Computed values

LDA predicts that hexagonal BiTeF (P63mc, No. 186) has a C13 of 24.78 GPa, a C33 of 45.84 GPa, a C44 of 1.66 GPa and a Poisson's ratio (Voigt–Reuss–Hill average) of 0.398.